First-principles data

sodium beryllium nitride (NaBeN) [P4/nmm, #129] by HSE => calculated least direct gap 3.02 eV